Calculated properties

RuNiAl₃ in I4mm, V_Ru⁰, 25 atoms per supercell by DFT (r2SCAN) => DOS within ~0.4 eV of E_F 0.346 states/eV per atom
AgAl in Pm, at a (001) biaxial strain of +1.5% by PBEsol+D3(BJ) (remark: doubtful: the k-mesh, or the interpolation on it, may be too coarse) => DOS within ~0.4 eV of E_F 0.318 states/eV per atom